| compound | symmetry | method | calculated least direct gap [eV] |
|---|---|---|---|
| RbZn2(BO3)F2 | R32, No. 155 | HSE06 | 6.16 |